r2SCAN predicts that Ir (Fm$\bar{3}$m) (tensile axis ∥ [100], all other σ$_{ij}$ = 0) has a lowest normal-mode frequency of a small supercell at tensile strain ε = 10% (centre-of-mass translations omitted, negative for an unstable mode) of 1.35 THz.